bare non-crystalline Al2O3, intact adsorbed MeOH, surface concentration Γ = 0.90 nm⁻²; r2SCAN on r2SCAN+rVV10 geometries (remark: one small patch, and a learned potential made the glass; at best metastable, as a reacted form is lower); shift of the vacuum level by the adsorbate (relative to the adsorbate-free surface) -0.99 eV
pristine β-Ga2O3(010), reacted ZrCl4 (split into Cl3Zr (on Ga and O) and Cl (on Ga)), surface concentration Γ = 0.73 nm⁻²; r2SCAN on r2SCAN+rVV10 geometries (remark: the surface is metastable, as it has a lower form; other products may be lower); shift of the vacuum level by the adsorbate (relative to the adsorbate-free surface) 0.58 eV
α-cristobalite SiO2(101) with 4.9 Q³ silanols/nm², adsorbed product of the step O-H* + SiMe(OMe)3 → O-SiMe(OMe)2* + MeOH, surface concentration Γ = 0.61 nm⁻²; r2SCAN on r2SCAN+rVV10 geometries (remark: the product may have lower forms); shift of the vacuum level by the adsorbate (relative to the adsorbate-free surface) -0.68 eV
hydroxylated monoclinic ZrO2(-111), with 2.3 terminal OH, 2.3 bridging OH and 2.3 H2O per nm², adsorbed product of the step O-H* + ZnEt2 → O-ZnEt* + C2H6, coverage 0.75 per nm²; r2SCAN on r2SCAN+rVV10 geometries (remark: the product may have lower forms); shift of the vacuum level by the adsorbate (relative to the adsorbate-free surface) 0.06 eV
amorphous HfO2 with 6.7 OH per nm², intact adsorbed AlMeCl2, coverage 0.84 per nm²; r2SCAN on r2SCAN+rVV10 geometries (remark: one small patch, and a learned potential made the glass; partly dissociated, with a bond stretched by over 18%); shift of the vacuum level by the adsorbate (relative to the adsorbate-free surface) 0.91 eV
fluorinated wurtzite ZnO(10-10) with 11.9 F per nm², reacted SiH2I2 (split into FH2ISi (with F from the slab, with no bond to the surface) and I (on Zn)), surface concentration Γ = 0.75 nm⁻²; r2SCAN on r2SCAN+rVV10 geometries (remark: the surface is metastable, as it has a lower form; other products may be lower); shift of the vacuum level by the adsorbate (relative to the adsorbate-free surface) -0.36 eV
H-terminated Ge(100)-(2×1) (one H per dimer atom), reacted MoO2Cl2 (inserted into a surface Ge-Ge bond), surface concentration Γ = 0.78 nm⁻²; r2SCAN on r2SCAN+rVV10 geometries (remark: other products may be lower); shift of the vacuum level by the adsorbate (relative to the adsorbate-free surface) 0.73 eV
clean (101)-oriented anatase-type TiO2 surface, reacted XeF2 (split into Xe (with no bond to the surface) and 2 × F (on Ti)), surface concentration Γ = 0.86 nm⁻²; r2SCAN on r2SCAN+rVV10 geometries (remark: other products may be lower); shift of the vacuum level by the adsorbate (relative to the adsorbate-free surface) 0.73 eV